First-principles data

According to mBEEF, a neutral Fe-on-Th antisite in ThFeH6 (R-3m) (32-atom cell) has a cell spin magnetic moment of 3.999 Bohr magnetons and a largest on-site spin moment of 3.377 Bohr magnetons.